Formula & System & Theory & Remark & Reactant adsorption energy (negative if bound) [eV] & Reaction energy from separated reactants to separated products [eV] & Reaction energy from isolated reactants to adsorbed products (before desorption) [eV] & Desorption energy of the gaseous byproduct [eV] \\
\hline
α-cristobalite SiO2(101) with 4.9 single silanols per nm² & reaction O-BH2* + H2O → O-BH(OH)* + H2 (co-reactant's ligand exchange; following O-H* + BH3 → O-BH2* + H2; the grafted B is bonded to one O of the surface), 1.63 nm² cell & HSE06-D3(BJ)//r2SCAN+rVV10 with a CCSD(T) cluster correction & not checked against measurements & -0.83 & -1.31 & -1.36 & 0.05 \\